Computed values

InGaZnO4 (amorphous, low density, 5.24 g/cm³), Zn atom (with a share of the trapped electrons; neighbours O at 1.92, 1.94 and 2.02 Å; nearest metal In at 2.64 Å; 1.94 Å from the defect) at an O vacancy holding one H (charge -1; as H on metal; the missing O was bonded to 1 In, 1 Ga and 1 Zn; nearest metals In at 1.5 Å, Ga at 1.7 Å, Zn at 1.9 Å, Zn at 3.4 Å and Zn at 3.4 Å)
functional: HSE06 ΔSCF on r2SCAN geometries
remark: not checked against measurements; a learned potential made the glass; metals trap two of the electrons, and in HSE06 such forms are almost never as stable as charge +1; without the cell's charged background, about 0.2 eV higher per unit of positive charge
core-level Zn 2p binding-energy shift (relative to its element's mean in the defect-free film): -0.27 eV